Calculated properties

At the DFT-LDA level, GeMg$_{2}$N$_{4}$Si (space group Pc) (+2% [100] uniaxial strain, lateral dimensions fixed) shows a direction-averaged hole mass m$_{h}$ (harmonic mean) of 1.570 m0, a strain energy per atom of 4.086 meV/atom and a tension-positive uniaxial stress of 6.129 GPa.
According to GGA-PBE, CdMg$_{2}$O$_{5}$Zn$_{2}$ (space group R3m) (uniaxial strain ∥ [11$\bar{2}$0]: -2%) has a direction-averaged hole mass m$_{h}$ (harmonic mean) of 0.932 m0, a strain energy per atom of 1.773 meV/atom and a tension-positive uniaxial stress of -2.162 GPa.
According to GGA-PBEsol, scheelite GeHfO$_{4}$ (P = 10 GPa) (remark: doubtful) has a direction-averaged hole mass m$_{h}$ (harmonic mean) of 3.665 m0.
At the LDA (VWN) level, AlGaN$_{6}$Sc$_{4}$ (space group C2/m) (biaxial ε$_{∥}$ = +2.4%, (001) plane) shows a direction-averaged hole mass m$_{h}$ (harmonic mean) of 0.439 m0.
At the GGA-PBE level, Li$_{2}$NbO$_{6}$Ta (space group R3) shows a direction-averaged hole mass m$_{h}$ (harmonic mean) of 1.899 m0.
According to PBE+SOC, a sheet of PtS$_{2}$ (biaxial strain ε$_{∥}$ = +1%) has a direction-averaged hole mass m$_{h}$ (harmonic mean) of 0.885 m0.
According to DFT-LDA, a sheet of Mo$_{2}$S$_{3}$Se has a direction-averaged hole mass m$_{h}$ (harmonic mean) of 0.605 m0.
At the r2SCAN+rVV10 level, GeSSe$_{2}$Sn$_{2}$ (space group P3m1) (remark: doubtful: the gap is so narrow that the bands may be inverted) shows a direction-averaged hole mass m$_{h}$ (harmonic mean) of 0.225 m0.